Calculated properties

an O vacancy with added F near the interface of amorphous Al2O3 on bixbyite In2O3(001), 1.2 Å into the amorphous Al2O3 from interface 1 | r2SCAN meta-GGA (remark: one site in one model; shallow levels aren't counted) | stable defect charge q over the entire band gap of bixbyite-type In2O3: 1 e
gaseous YF, name: yttrium monofluoride | binary-encounter-Bethe (BEB) theory on Hartree-Fock orbitals with an ωB97M-V threshold (remark: not checked against measurements; Hartree-Fock's electronic state may differ from DFT's) | electron-impact total ionization cross section (TICS) at 8 eV: 0.940 Å² | electron-impact total ionization cross section (TICS) at 10 eV: 2.21 Å² | electron-impact total ionization cross section (TICS) at 12 eV: 3.16 Å² | electron-impact total ionization cross section (TICS) at 15 eV: 4.11 Å² | electron-impact total ionization cross section (TICS) at 20 eV: 5.14 Å² | electron-impact total ionization cross section (TICS) at 30 eV: 6.11 Å²
tantalum silicide TaSi2 (P6_222), shear displacement of 1/3[2-1-10] across the (01-10) slip plane, between atomic planes 0.66 Å apart | LDA on r²SCAN geometries (remark: not checked against measurements) | unstable stacking fault energy γ_usf with relaxation only normal to the slip plane: 3060 mJ/m²
an isolated pair of neutral Nb and Hf atoms, lowest electronic state found, the interaction energy over the bare nuclei's repulsion | scalar-relativistic r²SCAN (remark: not checked against measurements; lacks spin-orbit coupling, which matters here) | screening function Φ(R = 1.8 Å): 7.16e-06 | screening function Φ(R = 2 Å): -0.000109 | screening function Φ(R = 2.2 Å): -0.000149
amorphous ternary oxide containing indium and gallium in a mole ratio of 1 to 1, Ga atom (with a share of the trapped electrons; neighbours O at 1.86, 1.88, 1.98 and 2.05 Å; nearest metal In at 2.70 Å; 3.07 Å from the defect) at an O vacancy holding one H (charge -1; as H on metal; the missing O was bonded to 4 In; nearest metals In at 2.1 Å, In at 2.3 Å, In at 2.3 Å, In at 2.6 Å and Ga at 3.1 Å) | LAK on r²SCAN geometries (remark: such values missed their lab check; a learned potential made the glass; it may ionize in a larger cell; metals trap two of the electrons, and in HSE06 such forms are almost never as stable as charge +1; the sign means little, as η is near 1) | ⁷¹Ga C_Q: 17.6 MHz | quadrupolar asymmetry parameter η_Q: 0.94
a-InGaZnO4 obtained at a quenching rate of 3 K ps⁻¹, Zn atom (bonded to 4 O; 3.55 Å from the defect) at an O vacancy (charge 0; the missing O was bonded to 2 Ga and 1 Zn; nearest metals Ga at 1.4 Å, Zn at 1.4 Å, Ga at 2.1 Å, Zn at 3.5 Å and Zn at 3.6 Å) | r2SCAN meta-GGA (remark: such values missed their lab check; a learned potential made the glass) | ⁶⁷Zn quadrupole coupling constant (C_Q): 26.3 MHz | quadrupolar asymmetry parameter η_Q: 0.62
FeCl2(10-14), reaction Fe(PMe3)* + 2 Cl* → Fe vacancy + FeCl2(PMe3)(g) at a top Fe atom (originally bonded to 5 Cl), 1.50 nm² cell | RPBE//r²SCAN+rVV10 (remark: not checked against measurements; includes a rearrangement of the surface; its electronic state is in doubt; the vacancy's form may be peculiar to r2SCAN+rVV10) | E_des(etch product): -0.32 eV
β-Ga2O3 (C2/m), substitutional Ni impurity at the Ga site (Ni_Ga), in its lowest form at each charge | HSE06 hybrid DFT (remark: not checked against measurements) | ΔE_form at ε_vol = -1.5% (hydrostatic), q = +1, E_F at VBM: -91 meV | ΔE_form at ε_vol = +1.5% (hydrostatic), q = +1, E_F at VBM: 87 meV | formation enthalpy change of the defect in charge state +1 with -2% equibiaxial strain in the (001) plane, Fermi energy at the valence-band edge: -202 meV | formation enthalpy change of the defect in charge state +1 with +2% equibiaxial strain in the (001) plane, Fermi energy at the valence-band edge: 275 meV | ΔE^f (q = +1, E_F = E_v, σ ∥ [100], ε = -1%): -33 meV | ΔE^f (q = +1, E_F = E_v, σ ∥ [100], ε = +1%): 35 meV
an isolated pair of neutral Mg and Pd atoms, lowest electronic state found, classical scattering by the repulsive part of the potential, by centre-of-mass energy | scalar-relativistic MP2 (remark: not checked against measurements) | elastic momentum-transfer cross section Q_m at 100 eV: 3.56 Å² | elastic momentum-transfer cross section Q_m at 300 eV: 2.13 Å²
Si(100)(2×1)-Cl, one Cl atop each dimer atom, etch step (*Ge)SiCl3 + Cl(g) → *Ge• + SiCl4(g) (Cl• breaking the last Si-Ge back bond, from the Si side; once the site has reacted with 2 Cl2; Ge in place of two of the site's Si neighbours), 1.18 nm² cell | HSE06-D3(BJ)//r²SCAN+rVV10 with a ωB97M-V cluster correction (remark: r2SCAN+rVV10 missed its lab check on barriers; includes the strain of a crowded layer; semilocal DFT tends to lower or remove radicals' barriers) | E_a from the adsorbed state: 0.62 eV
dissociation of adsorbed SiFN(CH3)2 into SiN(CH3)2* and F* on Si-terminated C54 TiSi2(111) | RPBE//rev-vdW-DF2 (remark: not checked against measurements) | reaction energy for separately adsorbed reactants and products: 0.28 eV
bare RuAl(110), surface Ru atom (bonded to 6 Al and 4 Ru, and to Cl and Al of the adsorbate; 0.1 Å above the adsorbate-free surface's top heavy atom) beside reacted AlCl3 (split into AlCl2 (on Ru) and Cl (on Al and Ru)), coverage 1.00 per nm² | PBEsol ΔSCF on r²SCAN+rVV10 geometries (remark: its lab check passed, but had no case like this; its calibration, in a metal, may not carry over; other products may be lower) | ruthenium 3d5/2 electron binding energy below the Fermi level after calibration against a single experimental peak: 278.80 eV
3R-MoS2 (R3m), interstitial Si | HSE06 hybrid DFT (remark: a further charge may be stable; a lower state may be missing; this method missed its lab check) | most positive thermodynamically stable charge state: 2 e | lowest stable charge state q: 0.00 e
reaction between adsorbed Si3H8 and one fluorine adatom yielding surface-bound SiH3SiH2SiH2 and HF on the Si-terminated (011) face of IrSi (axes chosen so that b < a < c) | harmonic transition-state theory on r²SCAN+rVV10//rev-vdW-DF2 (remark: the same calculation in rev-vdW-DF2 missed its lab check on barriers) | 200 °C forward rate constant per site at unit coverages, log10(k/s⁻¹): -4.6 | 300 °C forward rate constant per site at unit coverages, log10(k/s⁻¹): -1.6 | 400 °C forward rate constant per site at unit coverages, log10(k/s⁻¹): 0.5
antipolar o-HfO2 (100) film (Pbca, freestanding, 4 cation layers thick), indexed on a 10.0 × 5.2 × 5.0 Å cell, bare | one-shot HSE06 on r²SCAN+rVV10 orbitals and geometries (remark: not checked against measurements) | energy of the parent bulk crystal relative to the bulk monoclinic (P21/c) phase: 56.9 meV per cation
H2O adsorbed on Rh(211) | detailed balance with unit sticking on RPBE//rev-vdW-DF2 (remark: the same calculation in rev-vdW-DF2 missed its lab check on binding energies) | lg(k_des/s⁻¹) at T = 200 °C: 12.8 | lg(k_des/s⁻¹) at T = 300 °C: 13.0 | lg(k_des/s⁻¹) at T = 400 °C: 13.2